Calculated properties

r2SCAN+rVV10 gives Ni2TeS in P4/nmm a largest atomic moment of 0.70 μB, a magnetisation of 0.00 T, a size of the spin polarisation at Fermi level of 0.00 % and a lead of parallel spins over the best other order of -20 meV per magnetic atom.
DFT-r2SCAN gives TaNbSi2N6 in P21 a formation energy of -1.14 eV per atom.